First-principles data

the gas-phase ion-pair formation e⁻ + CoH2F → CoHF⁺ + H⁻ + e⁻ was studied in ωB97M-V//ωB97X-D3(BJ) (remark: not checked against measurements; a ground state's spin is unsure; a species has a lower, rearranged form; spin-contaminated), where its 0 K thermochemical threshold energy equals 10.44 eV. dissociative electron capture by gaseous TiCl(NH3) to form the TiCl⁻ anion and neutral NH3 was studied in PBE0-D3(BJ)//ωB97X-D3(BJ) (remark: not checked against measurements; a ground state's spin is unsure), where its 0 K thermochemical threshold energy equals 0.13 eV. the gas-phase dissociative electron attachment e⁻ + Ru(EtCp)Me(CO)2 → Ru(EtCp)(CO)2 + CH3⁻ was studied in ωB97M-V//ωB97X-D3(BJ) (remark: not checked against measurements), where its 0 K thermochemical threshold energy equals 2.29 eV. the gas-phase ion-pair formation e⁻ + SiH2(NH2) → SiH2⁺ + NH2⁻ + e⁻ was studied in ωB97M-V//ωB97X-D3(BJ) (remark: not checked against measurements), where its 0 K thermochemical threshold energy equals 11.73 eV. the gas-phase ion-pair formation e⁻ + Mg(NH2)(OiPr) → Mg(NH2)⁻ + OiPr⁺ (rearranged) + e⁻ was studied in r2SCAN-D4//ωB97X-D3(BJ) (remark: not checked against measurements), where its 0 K thermochemical threshold energy equals 8.66 eV. the gas-phase dissociative electron attachment e⁻ + B(CF3)Cl2 → BCl2 + CF3⁻ was studied in r2SCAN-D4//ωB97X-D3(BJ) (remark: not checked against measurements), where its 0 K thermochemical threshold energy equals 2.42 eV. the gas-phase dissociative electron attachment e⁻ + GeHEt3 → GeHEt2 + C2H5⁻ was studied in ωB97M-V//ωB97X-D3(BJ) (remark: not checked against measurements), where its 0 K thermochemical threshold energy equals 3.47 eV. the ion-pair process e⁻ + Pt(CO)3 → [Pt(CO)2]⁻ + [CO]⁺ + e⁻ (gas phase) was studied in B2GP-PLYP-D3(BJ)//ωB97X-D3(BJ) (remark: not checked against measurements), where its 0 K thermochemical threshold energy equals 14.13 eV. Within r2SCAN-D4//ωB97X-D3(BJ), dissociative electron capture by gaseous Co(NH2)2 to form the Co(NH2)⁻ anion and neutral NH2 (remark: not checked against measurements) is found to have a 0 K thermochemical threshold energy of 2.47 eV. Within r2SCAN-D4//ωB97X-D3(BJ), dissociative ionization of gaseous Co(SiH3)(CO)4 by electron impact to give Co(SiH3)(CO)3 + CO⁺ + 2 e⁻ (remark: not checked against measurements) is found to have a 0 K thermochemical threshold energy of 15.57 eV. the gas-phase dissociative electron attachment e⁻ + BFI2 → BFI⁻ + I was studied in B2GP-PLYP-D3(BJ)//ωB97X-D3(BJ) (remark: not checked against measurements), where its 0 K thermochemical threshold energy equals 1.48 eV. the gas-phase dissociative electron attachment e⁻ + InMe(NMe2) → In(NMe2)⁻ + CH3 was studied in ωB97M-V//ωB97X-D3(BJ) (remark: not checked against measurements), where its 0 K thermochemical threshold energy equals 0.70 eV. the gas-phase dissociative ionization e⁻ + Cu(OH)(dmap) → Cu(OH) + dmap⁺ (rearranged) + 2 e⁻ (dmap: 1-dimethylamino-2-propoxo) was studied in PBE0-D3(BJ)//ωB97X-D3(BJ) (remark: not checked against measurements), where its 0 K thermochemical threshold energy equals 8.20 eV. the gas-phase dissociative ionization e⁻ + InCl(NMe3) → In(NMe3)⁺ + Cl + 2 e⁻ was studied in ωB97M-V//ωB97X-D3(BJ) (remark: not checked against measurements), where its 0 K thermochemical threshold energy equals 9.37 eV. the gas-phase dissociative electron attachment e⁻ + TiCl3(OH) → TiCl2(OH) + Cl⁻ was studied in B2GP-PLYP-D3(BJ)//ωB97X-D3(BJ) (remark: not checked against measurements), where its 0 K thermochemical threshold energy equals 0.51 eV. the gas-phase ion-pair formation e⁻ + Mo(MeCp)(NO) → Mo(MeCp)⁺ + NO⁻ + e⁻ was studied in r2SCAN-D4//ωB97X-D3(BJ) (remark: not checked against measurements; a ground state's spin is unsure), where its 0 K thermochemical threshold energy equals 9.26 eV. the gas-phase dissociative ionization e⁻ + Nb(NtBu)Cl3 → NbCl3 + NtBu⁺ (rearranged) + 2 e⁻ was studied in ωB97M-V//ωB97X-D3(BJ) (remark: not checked against measurements; the double hybrid and the other functionals disagree), where its 0 K thermochemical threshold energy equals 11.46 eV. the gas-phase dissociative electron attachment e⁻ + Si(SiMe3)F3 → SiF3⁻ + SiMe3 was studied in r2SCAN-D4//ωB97X-D3(BJ) (remark: not checked against measurements), where its 0 K thermochemical threshold energy equals 1.32 eV. Within B2GP-PLYP-D3(BJ)//ωB97X-D3(BJ), the gas-phase dissociative ionization e⁻ + nPrCHO → CH3CH2CHCHO + H⁺ + 2 e⁻ (parent molecule: butanal) (remark: this method's mean absolute error is over its lab check's limit) is found to have a 0 K thermochemical threshold energy of 17.34 eV. the gas-phase dissociative electron attachment e⁻ + SnF4(thf) → SnF3(thf)⁻ (as loosely held pieces) + F (thf: tetrahydrofuran) was studied in r2SCAN-D4//ωB97X-D3(BJ) (remark: not checked against measurements), where its 0 K thermochemical threshold energy equals 1.16 eV. the gas-phase ion-pair formation e⁻ + AlMe(NMe2)2 → Al(NMe2)2⁺ + CH3⁻ + e⁻ was studied in B2GP-PLYP-D3(BJ)//ωB97X-D3(BJ) (remark: not checked against measurements), where its 0 K thermochemical threshold energy equals 9.79 eV. Within B2GP-PLYP-D3(BJ)//ωB97X-D3(BJ), the gas-phase dissociative electron attachment e⁻ + SnH2(tBu) → SnH(tBu) + H⁻ (remark: not checked against measurements) is found to have a 0 K thermochemical threshold energy of 1.43 eV. the gas-phase ion-pair formation e⁻ + TaF5(SMe2) → TaF5⁻ + Me2S⁺ + e⁻ was studied in ωB97M-V//ωB97X-D3(BJ) (remark: not checked against measurements), where its 0 K thermochemical threshold energy equals 8.37 eV. Within r2SCAN-D4//ωB97X-D3(BJ), the gas-phase dissociative ionization e⁻ + HNEtMe → CH2NHMe + CH3⁺ + 2 e⁻ (parent molecule: ethylmethylamine) is found to have a 0 K thermochemical threshold energy of 13.25 eV.